First-principles data

At the rSCAN level, palladium ditelluride (P-3m1) (+2% strain along the [11-20] axis, no transverse cell relaxation) shows a density of states within about 0.2 eV of the Fermi level of 0.458 states/eV per atom and a mean Fermi velocity of 6.386 10⁵ m/s.

According to HSE, SrZn2Ag3 (P6/mmm) (keeping the SrMg2Ag3 lattice) has a density of states within about 0.2 eV of the Fermi level of 0.284 states/eV per atom.

According to HSE, MgY2Rh2 (Immm) (at 3 GPa) has a density of states within about 0.2 eV of the Fermi level of 0.408 states/eV per atom.

According to HSE, ScSnTe (P4/nmm) ((001) in-plane biaxial strain of -1%) has a density of states within about 0.2 eV of the Fermi level of 0.344 states/eV per atom, an energy relative to the unstrained cell of 2.753 meV/atom and a mean in-plane stress, positive in tension of -1.787 GPa.